Simulation summary

[DFT-r2SCAN] CuSiO (space group #1): crystal density = 4.28 g/cm3, energy relative to competing phases = 82 meV/atom, E_coh per atom = 5.26 eV/atom, total density of states (TDOS) at EF = 0.14 per eV per atom
[DFT-r2SCAN] BiGaO3 (space group #1): crystal density = 8.32 g/cm3, E_coh per atom = 4.40 eV/atom
[r²SCAN+rVV10] Ga2SiS5 (space group #20): crystal density = 3.22 g/cm3, energy relative to competing phases = 14 meV/atom, E_coh per atom = 4.06 eV/atom
[r²SCAN+rVV10] Ag2ScSbO5 (space group #143): crystal density = 6.48 g/cm3, energy relative to competing phases = 53 meV/atom, E_coh per atom = 4.81 eV/atom
[DFT-r2SCAN] potassium oxide (K2O) (space group #141): crystal density = 1.78 g/cm3, energy relative to competing phases = 89 meV/atom, E_coh per atom = 2.59 eV/atom [measured: K2O (CaF2 type, Fm-3m): density = 2.32 g/cm³; K2O (Fm-3m): cohesive energy = 791 kJ/mol (atomization energy of the solid, per formula unit)]
[DFT-r2SCAN] Ta4Mo8Ga3AlB16 (space group Pmmm): crystal density = 9.55 g/cm3, energy relative to competing phases = 45 meV/atom, E_coh per atom = 6.39 eV/atom, total density of states (TDOS) at EF = 0.26 per eV per atom
[r²SCAN+rVV10] NpPd2Sb (space group Pnma): crystal density = 11.66 g/cm3, energy relative to competing phases = 44 meV/atom, E_coh per atom = 4.89 eV/atom, total density of states (TDOS) at EF = 0.26 per eV per atom
[DFT-r2SCAN] MnCr2VTe6 (space group P-31m): crystal density = 6.41 g/cm3, energy relative to competing phases = 16 meV/atom, E_coh per atom = 3.35 eV/atom, total density of states (TDOS) at EF = 0.19 per eV per atom
[DFT-r2SCAN] ZrB3 (space group P-3m1): crystal density = 5.38 g/cm3, energy relative to competing phases = 95 meV/atom, E_coh per atom = 6.77 eV/atom, total density of states (TDOS) at EF = 0.15 per eV per atom
[r²SCAN+U] La2MgNiO5 (space group P21/m): crystal density = 6.04 g/cm3
[r²SCAN+U] NiPd2O3 (space group #62): crystal density = 7.54 g/cm3, energy relative to competing phases = 35 meV/atom
[r²SCAN+rVV10] LaGeP2 (space group #1): crystal density = 5.09 g/cm3, energy relative to competing phases = 63 meV/atom, E_coh per atom = 4.75 eV/atom
[r²SCAN+rVV10] HoCCl6 (space group #10): crystal density = 2.95 g/cm3, energy relative to competing phases = 63 meV/atom
[r²SCAN+rVV10] Zr2SnS6 (space group C2/m): crystal density = 3.74 g/cm3, energy relative to competing phases = 198 meV/atom, E_coh per atom = 4.94 eV/atom
[r²SCAN+U] cuprous ferrite (CuFeO2) (space group #2): crystal density = 4.82 g/cm3 [measured: CuFeO2 (delafossite, R-3m): density = 5.52 g/cm³ (calculated from cell of artificial material, X-ray density)]
[r²SCAN+rVV10] Ti2Ni3Bi3 (space group #12): crystal density = 9.58 g/cm3, energy relative to competing phases = 75 meV/atom, E_coh per atom = 4.26 eV/atom, total density of states (TDOS) at EF = 0.54 per eV per atom
[DFT-r2SCAN] Cs2Ti2NbTe5 (space group #187): crystal density = 5.94 g/cm3, energy relative to competing phases = 161 meV/atom, E_coh per atom = 3.69 eV/atom, total density of states (TDOS) at EF = 0.20 per eV per atom
[r²SCAN+U+rVV10] CsLiCo2Si4O10F2 (space group #12): crystal density = 3.80 g/cm3, energy relative to competing phases = -44 meV/atom
[DFT-r2SCAN] Cs10Ge4MoS16 (space group #8): crystal density = 3.29 g/cm3, energy relative to competing phases = 19 meV/atom, E_coh per atom = 3.57 eV/atom
[DFT-r2SCAN] GaSi5 (space group #187): crystal density = 2.85 g/cm3, energy relative to competing phases = 274 meV/atom, E_coh per atom = 4.09 eV/atom, total density of states (TDOS) at EF = 0.37 per eV per atom
[LAK] Rb4Al4Si19 (space group #161): crystal density = 2.75 g/cm3, energy relative to competing phases = -11 meV/atom
[r²SCAN+U] Zn3FeO4 (space group P1): crystal density = 5.49 g/cm3, energy relative to competing phases = 26 meV/atom, total density of states (TDOS) at EF = 0.03 per eV per atom
[DFT-r2SCAN] TiGe5 (space group #11): crystal density = 5.59 g/cm3, energy relative to competing phases = 59 meV/atom, E_coh per atom = 4.18 eV/atom, total density of states (TDOS) at EF = 0.14 per eV per atom
[DFT-r2SCAN] HfRu5Cu2 (space group #57): crystal density = 12.06 g/cm3, energy relative to competing phases = 94 meV/atom, E_coh per atom = 5.83 eV/atom, total density of states (TDOS) at EF = 0.58 per eV per atom
[DFT-r2SCAN] LiPbNdIrO6 (space group #4): crystal density = 7.66 g/cm3, energy relative to competing phases = 96 meV/atom
[r²SCAN+U] KCuCl3 (space group Pnma): crystal density = 2.88 g/cm3, energy relative to competing phases = 18 meV/atom [measured: KCuCl3 (monoclinic, P21/c): density = 2.86 g/cm³]
[r²SCAN+rVV10] Pt2Se (space group P42/nnm), no spin: crystal density = 13.37 g/cm3, E_coh per atom = 4.94 eV/atom, total density of states (TDOS) at EF = 0.395 per eV per atom
[r²SCAN+D4] Bi2HgSe4 (space group #166): crystal density = 8.04 g/cm3, energy relative to competing phases = 40 meV/atom
[r²SCAN+U] TiGeO2 (space group Pmma): crystal density = 4.51 g/cm3, energy relative to competing phases = 186 meV/atom, total density of states (TDOS) at EF = 0.18 per eV per atom
[DFT-r2SCAN] Co4PdZn5 (space group #4): crystal density = 8.81 g/cm3, energy relative to competing phases = 69 meV/atom, E_coh per atom = 3.14 eV/atom, total density of states (TDOS) at EF = 0.52 per eV per atom
[DFT-r2SCAN] Ta3N (space group #182): crystal density = 15.68 g/cm3, E_coh per atom = 7.89 eV/atom, total density of states (TDOS) at EF = 0.704 per eV per atom
[DFT-r2SCAN] ordered Hg0.5Zn0.5Se (space group #15): crystal density = 7.06 g/cm3, E_coh per atom = 2.24 eV/atom